Calculated properties

[r2SCAN meta-GGA] 4H-SiC [P63mc], F on C's site, 4H polytype, hexagonal (h) C site, charge +3 (remark: rough, as a distortion around the defect is nearly unstable): stretching force constant between F and Si (the nearest Si) = -0.4 eV/Å², stretching force constant between F and Si (the 2nd to 3rd nearest Si) = -2.7 eV/Å², stretching force constant between F and Si (the 4th nearest Si) = -2.1 eV/Å²